Simulation summary

hybrid DFT (HSE06) gives ZrCrBa2O6 (I4/mmm) a calculated minimum direct energy gap of 1.79 eV.

DFT (r2SCAN) predicts that Cu2SmLiP2 (P-3m1) has a G-modulus of 61.9 GPa, an elastic modulus of 153 GPa, a Poisson's ratio σ of 0.24, a mass density of 6.24 g/cm³, a bulk modulus B of 94.6 GPa and a Ranganathan–Ostoja-Starzewski anisotropy index of 1.4.

hybrid DFT (HSE06) predicts that KCu3O10As2 (C2/m) has a calculated band gap of 1.89 eV.

DFT (r2SCAN) gives PdGeF6 (R-3) a G-modulus of 27.3 GPa, an elastic modulus of 65.3 GPa, a Poisson's ratio σ of 0.20, a mass density of 4.87 g/cm³, a bulk modulus B of 33.9 GPa and a Ranganathan–Ostoja-Starzewski anisotropy index of 4.7.

r²SCAN with spin–orbit coupling gives CaIn2SnO6 (R3) a spin-orbit-induced spin splitting in the valence band of 7 meV and a conduction-band spin splitting of 0.00 meV.

DFT (r2SCAN) predicts that GaBa2Ge3 (Fmmm) has a Ba-5d N(E_F) per eV per Ba atom of 0.54, a Ga-4s N(E_F) per eV per Ga atom of 0.12, a Ga-4p N(E_F) per eV per Ga atom of 0.39, a Ge-4s N(E_F) per eV per Ge atom of 0.13 and a Ge-4p N(E_F) per eV per Ge atom of 0.35.

DFT (r2SCAN) predicts that RbLiSO3·2H2O (Cm) has an electron effective mass along a direction 3° from [001] of 0.99 mₑ, a b-axis electron effective mass of 2.2 mₑ and an electron effective mass at 3° from the normal to the bc plane of 4.3 mₑ.

DFT (r2SCAN) predicts that Al3RuSc3Ge2 (P-62m) has an unscreened intraband plasma energy of 1.94 eV, a smallest eigenvalue of the unscreened plasma frequency tensor of 1.67 eV, a lowest plasmon energy of 16.51 eV, a total solar absorptance of an opaque surface of 50 %, a fraction of daylight transmitted by a 10-nm-thick film of 24 % and a hyperbolic window width of 0.00 eV.

DFT (r2SCAN) predicts that Ba3Zn3(TeO6)(PO4)2 (P321) has a n(Te 5s) per atom summed over filled states of 0.7, a normalized first moment of the occupied Te 5s projected density of states about the VBM of -9.09 eV, a n(Te 5p) per atom summed over filled states of 1.2, a normalized first moment of the occupied Te 5p projected density of states about the VBM of -5.01 eV, a n(O 2p) per atom summed over filled states of 5.2 and a normalized first moment of the occupied O 2p projected density of states about the VBM of -2.76 eV.

DFT (r2SCAN) gives SnRhHf (P-62c) an optical dielectric constant (real part, 633 nm) of 12 and an ε_2 at 633 nm of 23.

r²SCAN+rVV10 gives KFrTe (Pnma) a V_zz(Te) of 1.13 ×10²¹ V/m² and a η_Q(Te) of 0.02.

r²SCAN shifted to the HSE06 gap with spin–orbit coupling gives Pb2BO3Br (P321) a n_⊥c (λ = 589 nm) of 2.13 and an index of refraction along c at a wavelength of 589 nm of 2.10.

DFT (r2SCAN) gives GaNi3Sr2Ge4 (P-4m2) a CIELAB lightness L* of 75, an a* of 3, a yellowness (b*) of 13 and a chroma C* of 14.

DFT (r2SCAN) gives AgPd2O4 (Fd-3m) a B_0 of 150 GPa.

DFT (r2SCAN) gives monoclinic NbYbO4 a B_0 of 157 GPa.

DFT (r2SCAN) predicts that L10 PdAu (P4/mmm) has a V_zz(Pd) of -2.51 ×10²¹ V/m², a η_Q(Pd) of 0.00, a magnitude of e²qQ/h at the Pd site of 40.0 MHz and a highest Pd NQR frequency of 12.0 MHz.

DFT (r2SCAN) gives Li3Pd4Sb (I4/mmm) a CIELAB lightness L* of 79, an a* of 1, a yellowness (b*) of 4 and a chroma C* of 4.

r²SCAN+U+rVV10 shifted to the HSE06 gap predicts that Mg4NiO6H2 (P-3m1) has an absorption threshold for vertical transitions at α = 1 μm⁻¹ of 5.53 eV, a calculated absorption threshold measured from the band-gap energy of 0.39 eV, an absorption threshold for vertical transitions at α = 10 μm⁻¹ of 5.77 eV, a direct contribution to the absorption coefficient at 589 nm of 0.00 per μm and an ideal solar cell efficiency for a 0.5 μm thick absorber with direct absorption only of 0.0 %.

DFT (r2SCAN) gives Ni2Co3 (P4/mmm) an imaginary part of the interband dielectric function at 3 eV of 16 and an imaginary part of the interband dielectric function at 5 eV of 4.0.

hybrid DFT (HSE06) predicts that K2SrCdF6 (P21/c) has a calculated band gap of 7.02 eV.

r²SCAN+rVV10 gives AlBiSe2 (C2/c) a magnitude of e²qQ/h at the Al site of 1.63 MHz, a highest Al NQR frequency of 0.450 MHz, a V_zz(Se) of 9.46 ×10²¹ V/m² and a η_Q(Se) of 0.06.

r²SCAN+U gives Ir2NiF8 (C2/m) a mean net atomic charge of Ni from Bader analysis of 1.56 e, a mean net atomic charge of Ir from Bader analysis of 1.75 e and a mean net atomic charge of F from Bader analysis of -0.63 e.

r²SCAN+rVV10 predicts that C7H6Cl2O3S (P-1) has an electron effective mass at 20° from the a axis of 6.4 mₑ, an effective mass of electrons (17° from the normal to the a–c plane) of 11 mₑ and an electron effective mass along a direction 16° from the reciprocal axis c* of 17 mₑ.

DFT (r2SCAN) gives Zr3ScSb2 (I4mm) a Sc-3d N(E_F) per eV per Sc atom of 0.77, a Zr-4d N(E_F) per eV per Zr atom of 1.22, a Sb-5s N(E_F) per eV per Sb atom of 0.012 and a Sb-5p N(E_F) per eV per Sb atom of 0.10.